| Compound | Space group | System | Method | Result |
|---|---|---|---|---|
| Mg2Mn3O8 | R-3m | - | HSE06 hybrid DFT | volume 10 Å³ per atom |
| C3Mg2MnN6 | C2/m | - | Boltzmann equation in r²SCAN | share of the lattice thermal conductivity that is tunnelling between modes at 300 K by the Boltzmann equation in r2SCAN 5.00 %; mean width of the phonons, as a share of their frequency, at 300 K by the Boltzmann equation in r2SCAN 1.60 % |
| BiScSe | P4/nmm | - | r²SCAN+rVV10 | energy of formation -1.2 eV per atom |
| C4MoTi3 | R-3m | - | r2SCAN meta-GGA | volume 10 Å³ per atom |
| Be7GeN6 | C222 | - | r2SCAN meta-GGA | volume 7 Å³ per atom |
| CaGa2O10PbSc2Sr2 | P1 | temperature: 300 | Boltzmann equation in PET-MAD, on a structure that the potential relaxed and DFT didn't | mean lattice thermal conductivity at 300 K by the Boltzmann equation in a learned potential 1.48 W/(m K); lattice thermal conductivity in its best direction at 300 K by the Boltzmann equation in a learned potential 1.58 W/(m K); lattice thermal conductivity in its worst direction at 300 K by the Boltzmann equation in a learned potential 1.32 W/(m K); ratio of the best direction's lattice thermal conductivity to the worst's at 300 K by the Boltzmann equation in a learned potential 1.19; mean lattice thermal conductivity with one isotope of each element at 300 K by the Boltzmann equation in a learned potential 1.48 W/(m K); mean width of the phonons, as a share of their frequency, at 300 K by the Boltzmann equation in a learned potential 4.98 % |
| Ir6LiNb | Fm-3m | - | time-dependent r²SCAN | main peak of electron energy loss by TDDFT 29.8 eV |
| CaSnS3 | Pnma | - | HSE06+D3 | volume 20 Å³ per atom |
| MgHgZn2Se4 | I-42m | - | r²SCAN+rVV10 | lattice thermal conductivity along a at 300 K by the Boltzmann equation in r2SCAN 2.58 W/(m K); lattice thermal conductivity along b at 300 K by the Boltzmann equation in r2SCAN 2.58 W/(m K); lattice thermal conductivity along c at 300 K by the Boltzmann equation in r2SCAN 1.97 W/(m K); free path beyond which half of the heat is carried at 300 K by the Boltzmann equation in r2SCAN 18.6 nm; mean lattice thermal conductivity with one isotope of each element at 300 K by the Boltzmann equation in r2SCAN 2.43 W/(m K); share of the heat-carrying phonons' scattering that is by four-phonon collisions at 300 K by the Boltzmann equation in r2SCAN 26.4 % |
| P6Si3Te2Zn5 | I-43m | - | r²SCANh | net moment 0.0 μB per atom |
| NaW3O8 | Pmma | - | r2SCAN meta-GGA | density 8.15 g/cm³; energy above competing phases 63 meV/atom; cohesive energy 6.19 eV/atom; states at Fermi level 0.27 per eV per atom |
| MgAlAsSe | R3m | - | HSE06 hybrid DFT | complexity factor of the holes in HSE06 1.8; hole mass in HSE06, in the lightest direction 0.34 mₑ; hole mass in HSE06, in the heaviest direction 7.24 mₑ; least vertical distance from the holes' band to the next, near its edge, in HSE06 0.15 eV; assured complexity factor of the holes in HSE06 1.8; assured density-of-states mass of the holes in HSE06 0.75 mₑ |
| CrO8Ta2Zn2 | P-1 | - | r²SCAN+U | shear modulus 49 GPa; Young's modulus 131 GPa |
| Ba2CdTe4 (10-2) surface | Pc | - | r²SCAN+rVV10 | surface energy 0.5 J/m² |
| MgAl2 | P4/nmm | - | r²SCAN+rVV10 | net moment 0.0 μB per atom |
| Cr4O18SiTi5 | P-1 | - | r²SCAN+U | largest atomic moment 2.40 μB; magnetisation 0.00 T; lead of parallel spins over the best other order -7.4 meV per magnetic atom |